{"formula": "interfacial Ni at coincident Rh(111)/w-AlN(000-1) (N-terminated)", "case": "lowest-energy site, one solute atom per 0.75 nm², 4:3 surface unit cell match, twist angle 30°, AlN strain -0.1% and -0.1%", "xc": "r2SCAN meta-GGA", "remark": "an idealized interface, with no sites tried inside the AlN", "smallest Ni-Rh spacing around the Ni solute [Å]": 2.51, "smallest Ni-N spacing around the Ni solute [Å]": 2.80, "smallest Ni-Al spacing around the Ni solute [Å]": 3.21, "net Bader charge of the Ni solute [e]": 0.38, "Hirshfeld magnetic moment of the nickel solute [μB]": 0.99, "nickel solute atomic volume from Voronoi analysis [Å3]": 13.5}